{"compound": "Sr2PtPd3", "space_group": "R-3m", "system": "substitutional Ga on the Pt site, 1 out of 4", "method": "r2SCAN+rVV10", "density of states within about 0.4 eV of the Fermi energy [states/eV per atom]": 0.422}
{"compound": "Pd12Al3Cd", "space_group": "Im-3m", "method": "r2SCAN", "average volume per atom [Å³ per atom]": 14.9}
{"compound": "Mg3Zn3S5Se (010) surface", "space_group": "Cm", "system": "11.8-Å-thick slab", "method": "mTASK", "computed Eg (direct) [eV]": 4.778}
{"compound": "D019 MoIr3", "system": "substitutional Ti on the Ir site, 1 out of 18", "method": "LDA", "density of states within about 0.4 eV of the Fermi energy [states/eV per atom]": 0.704}
{"compound": "Ti2W5", "space_group": "R-3m", "system": "substitutional Ta on the W site (next to 6 Ti and 8 W), doped with 20% tantalum", "method": "LDA", "density of states within about 0.4 eV of the Fermi energy [states/eV per atom]": 0.958}
{"compound": "KCN", "space_group": "Pmmn", "system": "(001) surface, 15.8 Å film", "method": "MVS", "computed energy band gap [eV]": 5.24}
{"compound": "HfMoSn3Se10", "space_group": "Cm", "system": "freestanding sheet, N = 2 layers", "method": "r2SCAN+rVV10+SOC", "electron work function [eV]": 5.68}
{"compound": "CoNiAs (10-10) surface", "space_group": "P-62m", "system": "10.4-Å-thick slab", "method": "PBEsol", "electron work function [eV]": 4.87}
{"compound": "Hf2TiSe2Te4", "system": "neutral Te-site vacancy (next to 1 Hf and 2 Ti) in a sheet, cell size N_atoms = 27", "method": "PBEsol", "remark": "doubtful", "electron work function [eV]": 4.74}
{"compound": "LiAgSO4", "space_group": "I-4", "system": "(100) surface, 5.1 Å film", "method": "MS0", "remark": "doubtful: it includes the strain energy of another functional's geometry", "surface energy [J/m²]": 0.32}
{"compound": "Sr4Mg4GaSiSn2", "space_group": "Pm", "method": "r2SCAN", "ρ_calc [g/cm³]": 3.796, "mean nearest-neighbour distance [Å]": 3.032, "cell parameter a [Å]": 9.182, "cell length b [Å]": 4.656, "cell length c [Å]": 9.183, "lattice angle β of the conventional cell [deg]": 119.3}
{"compound": "BaCo6As4", "space_group": "I4/mmm", "method": "HSE06", "density of states within about 0.4 eV of the Fermi energy [states/eV per atom]": 0.343}
{"compound": "TaW5 (100) surface", "space_group": "C2/m", "system": "19.0-Å-thick slab", "method": "PBEsol", "surface energy [J/m²]": 4.38}
{"compound": "Mg3Ni2O6", "space_group": "I4/mmm", "method": "r2SCAN", "cell parameter a [Å]": 3.553, "cell length c [Å]": 17.76, "ρ_calc [g/cm³]": 4.241, "mean nearest-neighbour distance [Å]": 1.889, "nearest-neighbor distance averaged over Mg atoms [Å]": 2.032}
{"compound": "Ca3Ga2Ge4 (010) surface", "space_group": "C2/m", "system": "8.2-Å-thick slab", "method": "r2SCAN", "mean nearest-neighbour distance [Å]": 2.654, "separation of the film's two opposite outermost atomic planes [Å]": 6.524, "smallest interatomic separation [Å]": 2.460}
{"compound": "In3GaAlSb5 (100) surface", "space_group": "Imm2", "system": "9.0-Å-thick slab", "method": "r2SCAN+SOC", "remark": "doubtful: it includes the strain energy of another functional's geometry", "surface energy [J/m²]": 0.49}
{"compound": "ScRhPtIn (100) surface", "space_group": "I-4m2", "system": "12.8-Å-thick slab", "method": "HSE12s", "remark": "doubtful: it includes the strain energy of another functional's geometry", "surface energy [J/m²]": 1.61}
{"compound": "La2HfRh4Ge3", "space_group": "P-4m2", "system": "neutral Rh vacancy (site 1 of 3), 30-atom cell, from the pure elements", "method": "HSE06", "remark": "doubtful: it includes the strain energy of another functional's geometry", "formation enthalpy [eV]": 2.56}
{"compound": "stannite-type Cu2ZnSnSe4", "system": "substitutional C on the Se site, 1 out of 16", "method": "r2SCAN", "cell parameter a [Å]": 5.591, "cell length c [Å]": 11.43, "average bond length at the dopant site (4 nearest neighbors) [Å]": 1.980, "volume change per atom [%]": -3.370}
{"compound": "Ba2SnPbRh2Ge4", "space_group": "Amm2", "method": "rev-vdW-DF2", "remark": "doubtful: it includes the strain energy of another functional's geometry", "mixing enthalpy with respect to I4mm BaSnRhGe2 and I4mm BaPbRhGe2 [meV/atom]": -0.359}
{"compound": "MgTa2Pd9", "space_group": "P4/mmm", "system": "Nb substituting for Ta, 1 in 8", "method": "PBEsol", "substitutional energy [eV]": 0.27}
{"compound": "Na4Al2Sc2Te5Se3", "space_group": "Cm", "method": "HSE06", "average volume per atom [Å³ per atom]": 26.0}
{"compound": "YScAgIn", "space_group": "F-43m", "system": "neutral Sc-site vacancy, cell size N_atoms = 32", "method": "HSE06", "density of states within about 0.4 eV of the Fermi energy [states/eV per atom]": 0.488}
{"compound": "Tm2Au2In", "space_group": "P4/mbm", "method": "HSE06", "total magnetic moment per atom [μ_B/atom]": 0.85}